First-principles data

[DFT (PBEsol)] Y3Al4 in Immm: modulus of rigidity (G) = 47 GPa, Young's modulus of elasticity = 115 GPa
[r2SCAN meta-GGA] InAl3N4 in Cm: modulus of rigidity (G) = 103 GPa, Young's modulus of elasticity = 261 GPa